{"compound": "bare Cu(111) slab", "system": "reaction RuO4 → RuO3* + O* at a full inhibitor layer of butyltrihydroxysilane (bound by Si(nBu)(OH)3 → SiC4H11O3* + ½ H2; 5.4 per nm²), 1.48 nm² cell, gas at 10 Pa", "method": "transition-state theory on r2SCAN+rVV10", "remark": "not checked against measurements; a higher saddle may lie on the way; from a constrained structure, not a true saddle; the inhibitors move aside, over an unknown barrier; the reference layer relaxed to a lower form; with estimated vibrations", "log₁₀ of the Arrhenius prefactor for the surface reaction starting from the adsorbed state, in s⁻¹, at 250 °C": 11.6, "log10[k(250 °C)/s⁻¹] for the adsorbed precursor state reacting": -6.0}
{"compound": "H-terminated Ru(0001) with one H atom in every fcc hollow", "system": "reaction Ru(dmbd)(CO)3 → Ru(dmbd)(CO)2* + CO* (Ru(dmbd)(CO)3 = tricarbonyl(2,3-dimethylbutadiene)ruthenium), 1.01 nm² cell, gas at 10 Pa", "method": "transition-state theory on r2SCAN+rVV10", "remark": "this method missed its lab check on sticking probabilities; another reaction may be faster; the saddle may be that of another motion; with estimated vibrations", "log₁₀ of the Arrhenius prefactor for the surface reaction starting from the adsorbed state, in s⁻¹, at 250 °C": 14.5, "log10[k(250 °C)/s⁻¹] for the adsorbed precursor state reacting": 5.8}
{"compound": "bare W(110) slab", "system": "reaction AlMe2(OiPr) → AlMe(OiPr)* + Me* (AlMe2(OiPr) = isopropoxodimethylaluminium) at a full inhibitor layer of butanethiol (bound by BuSH → C4H9S* + ½ H2; 6.1 per nm²), 1.48 nm² cell, gas at 10 Pa", "method": "transition-state theory on r2SCAN+rVV10", "remark": "not checked against measurements; a higher saddle may lie on the way; from a constrained structure, not a true saddle; the inhibitors move aside, over an unknown barrier; with estimated vibrations", "log₁₀ of the Arrhenius prefactor for the surface reaction starting from the adsorbed state, in s⁻¹, at 250 °C": 10.7, "log10[k(250 °C)/s⁻¹] for the adsorbed precursor state reacting": -17.3}
{"compound": "TiN (100), bare", "system": "reaction [C5H7O2]* + TiCl4 → Cl* + [C5H7O2]TiCl3* at a full inhibitor layer of acetylacetone (enol) (bound by Hacac → C5H7O2* + ½ H2; 3.4 per nm²), less one molecule per cell,, 1.78 nm² cell, gas at 10 Pa", "method": "transition-state theory on r2SCAN+rVV10", "remark": "not checked against measurements; from a constrained structure, not a true saddle; the adsorbed precursor is ionized, so this holds only at about one per cell; the top may be a constrained point on the way into the layer; with estimated vibrations", "log₁₀ of the Arrhenius prefactor for the surface reaction starting from the adsorbed state, in s⁻¹, at 250 °C": 11.1, "log10[k(250 °C)/s⁻¹] for the adsorbed precursor state reacting": 6.7}